Simulation summary

DFT-PBE run on ordered Na0.5Li0.5Ba0.5Sr0.5H3 (I-4m2, tetragonal) finished: volume = 13.3 Å³ per atom
DFT-PBEsol run on Nb2Mo3 (C2/m), (100) surface, 19.6 Å film finished: work function = 3.75 eV